Calculations on tetragonal CdHg<sub>4</sub>Se<sub>5</sub> (I-4m2) with GGA-PBEsol yield a mean surface energy of the equilibrium shape of 0.22 J/m², a flatness of the equilibrium shape of 1.308, an elongation of the equilibrium shape of 1, a sphericity of the equilibrium shape of 0.91 and a formation energy of a 5 nm particle of -0.225 eV per atom.

Calculations on rhombohedral lead molybdenum sulfide (PbMo<sub>6</sub>S<sub>8</sub>) (R-3) with r²SCAN (remark: the magnetic order is undecided) yield a largest atomic moment of 0.14 μB, a magnetisation of 0.06 T, a size of the spin polarisation at Fermi level of 11 % and a lead of parallel spins over the best other order of 2 meV per magnetic atom.

Calculations on SrCu2Al3 (P6/mmm) with r²SCAN yield a shear modulus of 61 GPa and a Young's modulus of 147 GPa.

With r2SCAN+U, we obtain for Fe2Mg2O24P6TiZr (R3, no. 146) a volume of 12.3 Å³/atom.